First-principles data

tetragonal Hf3TaC4 [I4/mmm]
functional: BEEF-vdW
atomic volume: 12 Å³ per atom

tetragonal Ga2MoWO8F2 [P-4m2], -1.6% axial strain in the [100] direction
functional: DFT-HSE06
atomic volume: 13 Å³ per atom

tetragonal ordered Cd0.5Hg0.5S [P-4m2], under 4 GPa pressure
functional: Stillinger-Weber (force field)
atomic volume: 24 Å³ per atom

BaLa2InN [P4/mmm]
functional: DFT-r2SCAN
atomic volume: 29 Å³ per atom